At the PBEsol on HSE06 geometries level, the Sc–C complex (Sc(Hf)–C(O)) in monoclinic hafnium oxide in P21/c, no. 14 (charge 0, spin 1/2, on the O site with 3 Hf at a mean 2.08 Å, about C1 symmetry, nucleus: Sc with 6 O at 2.11 to 2.22 Å and 1 C at 2.29 Å, part of the defect, 2.29 Å from the atom with the most spin) (remark: transition-metal guests' couplings missed their lab check) shows an isotropic ⁴⁵Sc hyperfine coupling constant A_iso of 9.22 MHz and an axial anisotropic part b of the scandium-45 hyperfine tensor (A∥ = a + 2b) of 2.79 MHz.